First-principles data

MnCo2Ge in Fm-3m, Al substituting for Ge, 1 in 8 / PBEsol+DMFT / largest lasting moment of a d shell in the paramagnet: 3.421 μB / largest instantaneous moment of a d shell: 3.597 μB
C15 TiCo2 in Fd-3m / PBEsol+DMFT / largest lasting moment of a d shell in the paramagnet: 0.226 μB / largest instantaneous moment of a d shell: 1.632 μB
VMo2TaS8 in P3m1 / PBEsol+DMFT / largest lasting moment of a d shell in the paramagnet: 0.500 μB / largest instantaneous moment of a d shell: 1.820 μB
Ti3VC2N2 in P4/mmm, no. 123, neutral vacancy on the vanadium sublattice, 32-atom supercell / PBEsol+DMFT / largest lasting moment of a d shell in the paramagnet: 0.242 μB / largest instantaneous moment of a d shell: 1.730 μB
Fe2B in I4/mcm, no. 140 / PBEsol+DMFT / largest lasting moment of a d shell in the paramagnet: 0.845 μB / largest instantaneous moment of a d shell: 1.925 μB
Hf2WCr3 in R-3m, no. 166, substitutional zirconium on the hafnium site, 25% Zr doping / PBEsol+DMFT / largest lasting moment of a d shell in the paramagnet: 0.172 μB / largest instantaneous moment of a d shell: 2.045 μB
(001) pseudobrookite-type FeTi2O5 surface, thickness t = 5.0 Å / PBEsol+DMFT / largest lasting moment of a d shell in the paramagnet: 3.840 μB / largest instantaneous moment of a d shell: 3.868 μB
AgCu2Cl4 in P-42m, no. 111, neutral vacancy on the copper sublattice, 28-atom supercell / PBEsol+DMFT / largest lasting moment of a d shell in the paramagnet: 0.006 μB / largest instantaneous moment of a d shell: 0.158 μB
D019 WCo3 / PBEsol+DMFT / largest lasting moment of a d shell in the paramagnet: 0.206 μB / largest instantaneous moment of a d shell: 1.453 μB
nevskite (BiSe), substitutional niobium on the bismuth site (site 1 of 3), 1-in-18 replacement / PBEsol+DMFT / largest lasting moment of a d shell in the paramagnet: 2.382 μB / largest instantaneous moment of a d shell: 2.716 μB
Ti2GaN in P63/mmc, no. 194, substitutional tungsten on the titanium site, 1-in-16 replacement / PBEsol+DMFT / largest lasting moment of a d shell in the paramagnet: 0.092 μB / largest instantaneous moment of a d shell: 1.554 μB
Ta2PdS6 in C2/m, no. 12, substitutional germanium on the sulfur site (site 3 of 3), 1-in-18 replacement / PBEsol+DMFT / largest lasting moment of a d shell in the paramagnet: 0.000 μB / largest instantaneous moment of a d shell: 0.855 μB
K2NiBr5 in I4mm, no. 107, substitutional selenium on the bromine site (5-fold site), 1-in-20 replacement / PBEsol+DMFT / largest lasting moment of a d shell in the paramagnet: 1.423 μB / largest instantaneous moment of a d shell: 1.610 μB
VCrFeGa in F-43m, no. 216, substitutional zinc on the gallium site, 1-in-8 replacement / PBEsol+DMFT / largest lasting moment of a d shell in the paramagnet: 1.720 μB / largest instantaneous moment of a d shell: 2.548 μB
Ni2In-type MnCoGe, substitutional iron on the manganese site, 25% Fe doping / PBEsol+DMFT / largest lasting moment of a d shell in the paramagnet: 3.154 μB / largest instantaneous moment of a d shell: 3.392 μB
Fe3Co7 in P-6m2, no. 187, substitutional zinc on the cobalt site (site 1 of 4), 14.3% Zn doping / PBEsol+DMFT / largest lasting moment of a d shell in the paramagnet: 1.293 μB / largest instantaneous moment of a d shell: 2.146 μB
SnSb2Te4 in R-3m, no. 166, substitutional cobalt on the tin site, 1-in-4 replacement / PBEsol+DMFT / largest lasting moment of a d shell in the paramagnet: 1.791 μB / largest instantaneous moment of a d shell: 1.889 μB
TiPt7 in I4/mmm, no. 139 / PBEsol+DMFT / largest lasting moment of a d shell in the paramagnet: 0.025 μB / largest instantaneous moment of a d shell: 1.542 μB / mass enhancement of the quasiparticles: 1.007
MnSn2 in I4/mcm, no. 140 / PBEsol+DMFT / largest lasting moment of a d shell in the paramagnet: 2.183 μB / largest instantaneous moment of a d shell: 2.761 μB
TiAu2 in I4/mmm, Si substituting for Ti, 1 in 9 / PBEsol+DMFT / largest lasting moment of a d shell in the paramagnet: 0.461 μB / largest instantaneous moment of a d shell: 1.685 μB
epsilon-TaN in P-62m, no. 189, substitutional chromium on the tantalum site (6-fold site), 5.56% Cr doping / PBEsol+DMFT (remark: doubtful: the cells may differ in a second way, such as a distortion that only some of them made, so their differences needn't come from the stated change) / largest lasting moment of a d shell in the paramagnet: 2.645 μB / largest instantaneous moment of a d shell: 3.060 μB
cinnabar HgTe, substitutional cobalt on the mercury site, 1-in-12 replacement / PBEsol+DMFT / largest lasting moment of a d shell in the paramagnet: 2.883 μB / largest instantaneous moment of a d shell: 2.917 μB
Fe5AgGe2 in P-4m2, middle pair / PBEsol+DMFT / largest lasting moment of a d shell in the paramagnet: 2.427 μB / largest instantaneous moment of a d shell: 2.662 μB
Ni2SeTe2 in P-1 / PBEsol+DMFT / largest lasting moment of a d shell in the paramagnet: 0.072 μB / largest instantaneous moment of a d shell: 1.029 μB / mass enhancement of the quasiparticles: 1.215
(101) Cu2CoBr4 surface in I-42m, no. 121, thickness t = 14.8 Å / PBEsol+DMFT / largest lasting moment of a d shell in the paramagnet: 2.903 μB / largest instantaneous moment of a d shell: 2.923 μB
BaVS3 in C2221, no. 20 / PBEsol+DMFT / largest lasting moment of a d shell in the paramagnet: 0.780 μB / largest instantaneous moment of a d shell: 1.839 μB / mass enhancement of the quasiparticles: 1.723
(001) Ti2Fe3Pt4 surface in C2/m, no. 12, thickness t = 15.3 Å / PBEsol+DMFT / largest lasting moment of a d shell in the paramagnet: 2.704 μB / largest instantaneous moment of a d shell: 2.838 μB
6R-TaSe2, substitutional titanium on the tantalum site (site 1 of 2), 1-in-8 replacement / PBEsol+DMFT / largest lasting moment of a d shell in the paramagnet: 0.159 μB / largest instantaneous moment of a d shell: 1.529 μB
WMoSe4 in P-6m2, no. 187 / PBEsol+DMFT / largest lasting moment of a d shell in the paramagnet: 0.000 μB / largest instantaneous moment of a d shell: 1.761 μB
Co in P6/mmm, (0001) surface, 6.4 Å film / PBEsol+DMFT / largest lasting moment of a d shell in the paramagnet: 1.103 μB / largest instantaneous moment of a d shell: 1.690 μB / mass enhancement of the quasiparticles: 2.743
L10 NiPt, substitutional gallium on the platinum site, 1-in-16 replacement / PBEsol+DMFT / largest lasting moment of a d shell in the paramagnet: 0.297 μB / largest instantaneous moment of a d shell: 1.062 μB
Sr2CuFeO3S in P4/nmm, (100) surface, 5.8 Å film / PBEsol+DMFT / largest lasting moment of a d shell in the paramagnet: 4.709 μB / largest instantaneous moment of a d shell: 4.736 μB